Computed values

1. SiO2(0001) (α-quartz, initially bare, Si-O-Si terminated) after O → 2 Cl substitution at 1.4 sites/nm², 1.44 nm² cell: RPBE//r2SCAN+rVV10 (remark: a rebuilt layer, which a real surface needn't reach) shift of the vacuum level from the unmodified surface (against the potential deep in the slab) 0.05 eV
2. the gas-phase oxidative addition IrCp + NH3 → IrH(NH2)Cp: PBE0-D3(BJ)//ωB97X-D3(BJ) (remark: the same calculation in ωB97M-V missed its lab check on transition metals' reaction enthalpies; strong spin-orbit coupling is left out) reaction enthalpy at 298 K -296.8 kJ/mol
3. beta-Si3N4 (space group P6_3/m), C-for-Si substitution next to a Ge-for-Si substitution, charge +1, spin 1/2, about C1 symmetry, nucleus: Si with 4 N at 1.72 to 1.74 Å, 3.34 Å from the atom with the most spin: r2SCAN on HSE06 geometries net spin on the atom (in its Voronoi cell) 0.001 electrons
4. Sn on W's site in amorphous W39Si23N38, mean over sites: DFT-r2SCAN (remark: not checked against measurements; a learned potential made the glass) substitution energy (against bulk Sn and bulk W) 1.45 eV